DFT results

* gas-phase dissociative ionization e⁻ + BMe2(OtBu) → BMe(OtBu)⁺ + CH3 + 2 e⁻: r²SCAN-D4//ωB97X-D3(BJ) (remark: not checked against measurements) thermochemical threshold Eth(0 K) 9.27 eV
* gas-phase dissociative ionization e⁻ + Mo(O)Me → MoO + CH3⁺ + 2 e⁻: r²SCAN-D4//ωB97X-D3(BJ) (remark: not checked against measurements) thermochemical threshold Eth(0 K) 12.85 eV
* one In atom on free-standing single-layer h-BN from which one hexagonal ring of six atoms is removed, adsorption site, 66-atom periodic sheet: r²SCAN+rVV10 highest occupied level relative to vacuum on the atom side -4.96 eV, lowest unoccupied level relative to vacuum on the atom side -4.12 eV
* bare W(110) slab, surface W atom (bonded to 10 W, and to 2 C of the adsorbate; 0.2 Å above the adsorbate-free surface's top heavy atom; one of 2 alike) beside intact adsorbed tricarbonyl(2,3-dimethylbutadiene)ruthenium, θ = 0.88 nm⁻²: r²SCAN on r²SCAN+rVV10 geometries (remark: at best metastable, as a reacted form is lower) W Bader charge (ground state) 0.51 e, Bader charge on core-ionised W, counting the hole's positive charge -0.06 e